Computed values

| Formula | Space group | System | Functional | Result |
|---|---|---|---|---|
| YZr2Ni3Al3 | Amm2 | - | r2SCAN meta-GGA | density of states within about 0.4 eV of the Fermi energy 0.516 states/eV per atom |
| Ga2AlN3 | P3m1 | - | PBE+D3(BJ) | V/N 11.3 Å3/atom |
| FeCo5 | Cm | [001]–[010] shear strain: +5.4% | MACE-MPA-0 (machine-learned potential) | strain-induced change in total energy 6.273 meV/atom; shear stress 3.391 GPa |
| GaInO3 | C2/m | at 2 GPa | GGA-PBEsol | a-axis lattice constant 11.18 Å; unit cell dimension b 3.136 Å; unit-cell edge length c 6.718 Å; density ρ 6.756 g/cc; mean nearest-neighbour distance 1.966 Å; shortest In–X distance (X in the first shell) 2.059 Å |